{"compound": "MgAlCrO4", "space_group": "Imma", "method": "HSE06", "net magnetic moment [μB/atom]": 0.0}
{"compound": "CaMn16O32", "space_group": "P1", "method": "r2SCAN+U", "net magnetic moment [μB/atom]": 0.0}
{"compound": "MgCdSn2As4", "space_group": "I-4", "method": "r2SCAN+rVV10", "net magnetic moment [μB/atom]": 0.0}
{"compound": "NbV2P", "space_group": "P42/n", "method": "r2SCAN", "net magnetic moment [μB/atom]": 0.0}
{"compound": "Fe15O16", "space_group": "P1", "method": "r2SCAN+U", "remark": "the magnetic order is undecided", "net magnetic moment [μB/atom]": 0.1}
{"compound": "Ni3Cu", "space_group": "I4/mmm", "method": "r2SCAN", "net magnetic moment [μB/atom]": 0.5}
{"compound": "rhombohedral Sb2Te3", "space_group": "R-3m", "method": "r2SCAN+D4", "net magnetic moment [μB/atom]": 0.0}
{"compound": "Sr2Ni5Cu12", "space_group": "R-3m", "method": "r2SCAN", "net magnetic moment [μB/atom]": 0.1}
{"compound": "AlCrF6", "space_group": "Fm-3m", "method": "r2SCAN", "remark": "the magnetic order is undecided", "net magnetic moment [μB/atom]": 0.4}
{"compound": "MgMnTe4", "space_group": "P21/c", "method": "r2SCAN", "net magnetic moment [μB/atom]": 0.0}
{"compound": "Zn2VO4", "space_group": "Imma", "method": "r2SCAN+rVV10", "net magnetic moment [μB/atom]": 0.0}
{"compound": "ullmannite-type BiIrS", "method": "HSE06", "net magnetic moment [μB/atom]": 0.0}
{"compound": "In2Nb3S6", "space_group": "R32", "method": "r2SCAN", "net magnetic moment [μB/atom]": 0.0}
{"compound": "Ca2ZrF8", "space_group": "I-42m", "method": "r2SCAN", "net magnetic moment [μB/atom]": 0.0}
{"compound": "CaMgTe2", "space_group": "R-3m", "method": "r2SCANh", "net magnetic moment [μB/atom]": 0.0}
{"compound": "LaIn5", "space_group": "Cmmm", "method": "r2SCAN", "net magnetic moment [μB/atom]": 0.0}
{"compound": "Ba2ZnGeSi2", "space_group": "Fmmm", "method": "r2SCAN", "net magnetic moment [μB/atom]": 0.0}
{"compound": "CeCo4B4", "space_group": "P42/nmc", "method": "r2SCAN", "net magnetic moment [μB/atom]": 0.0}
{"compound": "Mn5Ge3", "space_group": "P63/mcm", "method": "r2SCAN", "net magnetic moment [μB/atom]": 1.9, "experiment": "saturation moment per atom 1.56 μB (D8_8, 0 K)"}
{"compound": "FePd5As", "space_group": "P4/mmm", "method": "r2SCAN", "net magnetic moment [μB/atom]": 0.0}
{"compound": "MgZr2H6", "space_group": "R-3m", "method": "r2SCAN", "net magnetic moment [μB/atom]": 0.0}
{"compound": "ordered BeSn0.5Ge0.5P2", "space_group": "I-4", "method": "r2SCAN", "net magnetic moment [μB/atom]": 0.0}
{"compound": "CuPdS2", "space_group": "Pmna", "method": "r2SCAN", "net magnetic moment [μB/atom]": 0.0}
{"compound": "yttrium(III) fluoride", "space_group": "Pm-3m", "method": "r2SCAN+rVV10", "net magnetic moment [μB/atom]": 0.0}